Crystal; Symmetry; System; Method; Result
intermetallic Fe2Co2PtNi; P4mm, tetragonal; -; SCAN; maximum local spin moment 3.038 Bohr magnetons
SnSi4C2Ge3; Cm, monoclinic; -; r2SCAN meta-GGA; "a-axis length 12.22 angstrom; lattice parameter b 3.660 angstrom; c 9.003 angstrom; ρ_calc 4.482 g/cm^3; average nearest-neighbor distance ⟨dNN⟩ 2.083 angstrom; conventional-cell β 119.5 degrees"
intermetallic FeCo3PtNi3; P4mm, tetragonal; -1% uniaxial strain along [001]; EAM (force field); mean atomic volume 11.3 Å^3/atom
gallium aluminum nitride (GaAl2N3); Cm, monoclinic; -3.6% uniaxial strain along [100]; GGA-PBE; conduction-band effective mass 0.27 mₑ
ordered SnS0.5Se0.5; R-3m, rhombohedral; -1% biaxial strain in the (11-20) plane; GGA-PBEsol; mean atomic volume 24.7 Å^3/atom
ilmenite-type MgSnO3; R-3; -; GGA-PBEsol; formation energy from the elements -2.20 eV/atom
one-dimensional long-period superstructure PdCu3; P4/mmm, tetragonal; -; r2SCAN meta-GGA; density of electronic states g(E) within roughly 0.4 eV on either side of the Fermi level 0.272 states/eV per atom
rubidium aluminum bromide (RbAlBr4); P21/c, monoclinic; -; HSE06@PBE; theoretical energy band gap 3.85 eV